Q: What does PBE+U give for Eu3Hf2S7 (space group #66)?
A: The formation energy is -2.05 eV/atom.

Task: estimate the r2SCAN0 result for HfPtS4 (space group #1) (P = 3 GPa).
Answer: theoretical smallest direct gap 2.313 eV

Q: What does PBEsol give for MnCo4Pt (space group P2/m)?
A: The net magnetic moment is 1.65 μB/atom.

Task: estimate the MACE-MPA-0 (machine-learned potential) result for Ru2CoAl4 (space group R-3m).
Answer: shear modulus (Hill average) 64.11 GPa, Young's modulus (Hill average) 169.5 GPa, elastic constant C11 263.2 GPa, elastic constant C12 110.9 GPa, elastic constant C13 98.04 GPa and elastic constant C33 289.4 GPa

Q: What does optPBE-vdW give for Pt3NiZn (space group #63) (ferromagnetic)?
A: The density of states within about 0.2 eV of the Fermi level is 0.911 states/eV per atom, the spin polarisation near the Fermi level is -30.52 % and the largest spin moment on one atom is 0.595 μB.

Task: estimate the PBEsol result for cubic trivanadium silicide (uniaxially strained by +0.5% along [110]).
Answer: density of states within about 0.2 eV of the Fermi level 1.517 states/eV per atom, energy relative to the unstrained cell 0.094 meV/atom and uniaxial stress, positive in tension 0.767 GPa

Task: estimate the r²SCAN result for CaSrZn2Sn2 (space group #164).
Answer: density of states within about 0.2 eV of the Fermi level 0.163 states/eV per atom

Q: What does HSE06 give for Zr2CuAu3 (space group P4mm)?
A: The theoretical band gap is 0.00 eV.

Q: What does HSE12s give for PtV2S6 (space group #12) (P = 3 GPa)?
A: The density of states within about 0.2 eV of the Fermi level is 0.128 states/eV per atom.

Q: What does r²SCAN give for BaPdSe3 (space group P63/mmc)?
A: The density is 6.081 g/cm³, the mean distance to the nearest neighbour is 2.717 Å, the lattice constant a is 6.926 Å, the lattice constant c is 6.319 Å and the mean distance from the Se site to its 2 nearest neighbours is 2.531 Å.

Q: What does PBEsol give for LuNi7O12 (space group Im-3) (remark: doubtful)?
A: The volume is 8.9 Å³/atom.

Task: estimate the MACE-MPA-0 (machine-learned potential) result for Mo3Cr5 (space group #123).
Answer: formation energy 0.08 eV/atom

Q: What does PBEsol give for delafossite CuGaO2 (space group R-3m) (+3.38% shear strain between [1-100] and [0001])?
A: The mean electron effective mass is 0.47 m_e.

Q: What does r2SCAN+rVV10 give for Hf3Nb2Se9Te (space group #156)?
A: The density of states within about 0.4 eV of the Fermi level is 0.317 states/eV per atom.

Task: estimate the PBEsol+SOC result for nickel carbodiimide (space group #194) (fixed PbCN2 cell).
Answer: net magnetic moment 0.49 μB/atom

Task: estimate the HSE06 result for BaRh3Cu2 (space group #191).
Answer: formation energy -0.04 eV/atom